compound & space group & case & theory & remark & specific surface energy [J/m^2] \\
\hline
BaAgBi(10$\bar{1}$2) slab & P6$_3$/mmc, #194 & outermost layer AgBi, subsurface 2 Ba & r2SCAN+rVV10 & - & 0.70 \\
ullmannite-type IrSbS(100) slab & - & outermost layer SbS, subsurface Ir & r²SCAN & - & 1.25 \\
SrRu$_2$O$_6$(10$\bar{1}$0) slab & P6$_3$/mcm, #193 & outermost layer half a plane of SrO$_2$, subsurface Ru & r²SCAN & - & 1.18 \\
SmCrB4 & Pbam & (211) surface, ending in 2 B over SmCrB2 & r²SCAN & - & 2.42 \\
Ca4NiO6 & R-3c & (10-11) surface, ending in half a plane of Ni over O & r2SCAN+U & - & 1.70 \\
C$_4$H$_6$ClCuN$_{10}$(010) slab & P2/c, #13 & outermost layer Cl, subsurface half a plane of H and 2 C & r2SCAN+rVV10 & - & 0.19 \\
zinc-blende CdSe & F-43m & (100) surface, ending in half a plane of Cd over Se & r2SCAN+rVV10 & - & 0.57 \\
Y3MnB7 & Cmcm & (100) surface, ending in Y3MnB7 over Y3MnB7 & r²SCAN & - & 2.26 \\
Co$_4$SnS$_8$(110) slab & F$\bar{4}$3m, #216 & outermost layer half a plane of S, subsurface Co, half a plane of S and Co$_2$SnS$_4$ & r²SCAN & - & 0.63 \\
Cd2ZnS3 & Imm2 & (010) surface, ending in CdS over ZnS & r²SCAN & - & 0.49 \\
Ni3CdN & Pm-3m & (110) surface, ending in half a plane of Ni over NiCdN & r²SCAN & - & 1.79 \\
AgBS$_2$(11$\bar{1}$) slab & C2/c, #15 & outermost layer S, subsurface B & r2SCAN+rVV10 & - & 0.39 \\
α-yttrium(10$\bar{1}$0) slab & - & outermost layer Y, subsurface Y & r²SCAN & - & 1.09 \\
Ca2Rh5B4 & Fmmm & (010) surface, ending in half a plane of Ca2Rh over 2 B & r²SCAN & - & 1.63 \\
In$_3$CrF$_6$(01$\bar{1}$2) slab & R$\bar{3}$, #148 & outermost layer In, subsurface F & r2SCAN+U & - & 0.15 \\
Zn$_2$MnTa$_2$O$_8$(010) slab & C2/c, #15 & outermost layer 2 O, subsurface Zn$_2$MnO$_2$ (out of Zn$_2$MnTa$_2$O$_2$), 2 Ta (out of Zn$_2$MnTa$_2$O$_2$) and 4 O & r2SCAN+U & - & 1.27 \\
monoclinic CuF2 & P21/c & (11-1) surface, ending in F over F and 2 Cu & r²SCAN & - & 0.55 \\
Mg2Ga2Se5 & P-3m1 & (0001) surface, ending in Se over Ga & r2SCAN+rVV10 & - & 0.13 \\
lanthanum oxysulfate(310) slab & C2/c, #15 & outermost layer O, subsurface 4 O & r²SCAN & - & 0.68 \\
K$_2$AgBi(110) slab & Cmcm, #63 & outermost layer K, subsurface Bi & r2SCAN+rVV10 & - & 0.40 \\
YbSe$_2$(111) slab & P4/nmm, #129 & outermost layer Yb, subsurface Se & r²SCAN & - & 0.48 \\
MnCrO4 & Cmcm & (011) surface, ending in 4 O over Cr & r2SCAN+U & - & 0.49 \\
Ru$_2$B$_3$(10$\bar{1}$0) slab & P6$_3$/mmc, #194 & outermost layer Ru$_2$B$_3$, subsurface Ru$_2$B$_3$ & r²SCAN & - & 2.67 \\
Ta$_2$Ge(101) slab & I4/mcm, #140 & outermost layer Ta, subsurface Ge & r²SCAN & - & 2.20 \\
Ba$_2$PtO$_3$(101) slab & Immm, #71 & outermost layer Ba, subsurface O & r²SCAN & The ionisation energy lies outside the usual range, so it may be wrong & 0.86 \\
MgHf$_2$O$_5$(110) slab & Cmcm, #63 & outermost layer 2 O, subsurface O & r²SCAN & - & 1.04 \\
TeO2 & P-1 & (10-1) surface, ending in O over Te & r2SCAN+rVV10 & - & 0.28 \\
lanthanum monogermanide(010) slab & Cmcm, #63 & outermost layer La, subsurface 2 Ge & r²SCAN & - & 0.93 \\
Ba$_3$Al$_2$Sn$_2$(001) slab & Immm, #71 & outermost layer Ba, subsurface Sn & r²SCAN & - & 0.31 \\
chalcopyrite cadmium silicon phosphide(001) slab & - & outermost layer half a plane of P, subsurface CdSi & r²SCAN & - & 1.10 \\
HgIn$_2$Te$_2$(001) slab & P2$_1$/m, #11 & outermost layer Hg, subsurface InTe & r2SCAN+rVV10 & - & 0.38 \\
BiAsTe$_3$(100) slab & P2$_1$/m, #11 & outermost layer Te, subsurface AsTe & r2SCAN+rVV10 & - & 0.40 \\